Calculated properties

HSE06 on r2SCAN geometries predicts that an O atom (neighbours Ga at 1.82 Å (which has 4 O), Zn at 1.90 Å (4 O), In at 2.15 Å (5 O); 2.56 Å from the defect) at interstitial H (charge 0; as H on metal; nearest metals Zn at 1.8 Å, In at 2.7 Å, In at 3.0 Å, Zn at 3.4 Å and Zn at 3.5 Å) in amorphous InGaZnO4 of low density (5.24 g/cm³) (remark: a learned potential made the glass; this form is never the stable one in HSE06) has an atomic s spin population ρ_s in the PAW sphere of 0.005 electrons and an on-site p spin magnetisation within the PAW radius of 0.076 electrons.